First-principles data

Task: estimate the DFT-HSE06 result for a neutral Rh monovacancy in hexagonal In3RhCa2 (#194) (36-atom supercell, elemental reference states) (remark: doubtful: it includes the strain energy of another functional's geometry).
Answer: formation energy 2.30 eV

Task: estimate the DFT-HSE06 result for the neutral H interstitial in hexagonal AlCu3 (#194) (in the aluminum-rich limit, using a cell of 24 atoms) (remark: doubtful: it includes the strain energy of another functional's geometry).
Answer: formation energy 0.57 eV

Q: What does DFT-r2SCAN give for a neutral Au monovacancy in tetragonal Au2BaO2 (#141) (30-atom supercell, elemental reference states)?
A: The formation energy is 0.88 eV.

Q: What does SCAN+rVV10 give for a neutral Li vacancy in LiMgCl2Br (P21/m) (30-atom cell, from the pure elements) (remark: doubtful: it includes the strain energy of another functional's geometry)?
A: The formation energy is 4.97 eV.